{"formula": "Li7Nb", "sg": "Fm-3m, #225", "xc": "HSE06 hybrid DFT", "remark": "doubtful: the cell is unstable against strain in DFT", "elastic constant C11 [GPa]": -1.51, "elastic constant C12 [GPa]": 37.92, "elastic constant C44 [GPa]": 12.20}
{"formula": "Al6CoCr4Fe", "sg": "Amm2, #38", "xc": "PET-OMat-S (machine-learned potential)", "remark": "not the ground state", "formation energy [eV per atom]": -0.2}
{"formula": "Al3Ga2InN6", "sg": "P3m1, #156", "xc": "DFT (PBEsol)", "shear modulus (Hill average) [GPa]": 97.51, "Young's modulus (Hill average) [GPa]": 248.3, "elastic constant C11 [GPa]": 323.2, "elastic constant C12 [GPa]": 121.3, "elastic constant C13 [GPa]": 97.49}
{"formula": "Ag2Al2S3Te", "sg": "C2", "case": "+1.6% uniaxial strain along [001]", "xc": "DFT (PBEsol)", "hole mass (harmonic mean over directions) [m_e]": 0.432, "energy relative to the unstrained cell [meV/atom]": 0.662, "uniaxial stress, positive in tension [GPa]": 0.604}
{"formula": "Br4CuIn", "sg": "C2/m, #12", "xc": "r2SCAN+D3(BJ)", "mean distance from the Br site to its 3 nearest neighbours [Å]": 2.688}
{"formula": "monosilane", "sg": "C2/c, #15", "case": "pressure: 2 GPa", "xc": "r2SCAN0", "calculated smallest direct gap [eV]": 8.337}
{"formula": "AlO4W", "sg": "C2/m, #12", "case": "+1.2% equibiaxial strain in (001)", "xc": "HSE06 hybrid DFT", "calculated band gap [eV]": 2.3}
{"formula": "La4OPb2", "sg": "I4/mmm, #139", "case": "uniaxial ε_[100] = -3.6%, ε⊥ = 0", "xc": "MGGAC", "density of states within about 0.2 eV of the Fermi level [states/eV per atom]": 1.098}
{"formula": "InSn", "sg": "P-6m2, #187", "xc": "DFT-LDA", "density of states within about 0.2 eV of the Fermi level [states/eV per atom]": 0.534}
{"formula": "InCo5S8", "sg": "C2/m", "xc": "r2SCAN meta-GGA", "calculated band gap [eV]": 0.0}
{"formula": "As2CuMg2O8", "sg": "P-1, #2", "xc": "r2SCAN meta-GGA", "remark": "doubtful: it includes the strain energy of another functional's geometry", "formation energy [eV per atom]": -1.9}
{"formula": "AgCu2GaSe4", "sg": "I-42m, #121", "xc": "PET-OMat-S (machine-learned potential)", "elastic constant C44 [GPa]": 17.25, "Poisson's ratio (Hill average)": 0.400, "longitudinal speed of sound in a polycrystal [km/s]": 3.698, "transverse speed of sound in a polycrystal [km/s]": 1.513, "elastic Debye temperature [K]": 179.3}